## zirconium tin oxide ZrSnO₄ (Pmn2₁)
SevenNet-0 (machine-learned potential) results
mean atomic volume: 13.0 Å3/atom

## YPbPS (P4/mmm)
GGA-PBE results
a-axis lattice constant: 4.108 Å
c: 5.840 Å
ρ: 6.052 g cm⁻³
average nearest-neighbor distance ⟨dNN⟩: 2.905 Å
min. Y–1NN distance: 2.905 Å
longest Y–X distance (X = first-shell neighbor): 2.920 Å

## manganese ruthenium indium carbide Mn₃Ru₃In₂C₂ (P4mm)
GGA-PBE results
remark: doubtful: it includes the strain energy of another functional's geometry
relative energy vs. P4̄m2 ordering: -11.93 meV atom⁻¹

## gold copper germanide Au₂CuGe₃ (P3̄m1), +1.5% biaxial strain in (0001), no Poisson relaxation
GGA-PBE results
DOS near EF (about ±0.4 eV): 0.372 states/eV per atom
energy relative to the unstrained structure: 4.358 meV atom⁻¹
direction-averaged in-plane stress σip (positive for tension): 2.591 GPa

## Ge₃Si₇ (Imm2), (001) plane strained biaxially by -1.5%
rVV10 results
electron effective mass m*: 0.25 mₑ

## scandium indium nitride Sc₅InN₆ (C2/m), +1.6% biaxial strain in (001), no Poisson relaxation
MACE-MPA-0+D3(BJ) (machine-learned potential) results
energy relative to the unstrained structure: 8.596 meV atom⁻¹
direction-averaged in-plane stress σip (positive for tension): 7.189 GPa

## bismuth scandium oxide BiScO₃ (R3m)
GGA-PBE results
calculated Eg^dir: 3.457 eV

## magnesium zinc oxide Mg₃ZnO₄ (Pm3̄m), +0.5% strain applied along the [110] axis
PET-OMat-S (machine-learned potential) results
mean atomic volume: 9.8 Å3/atom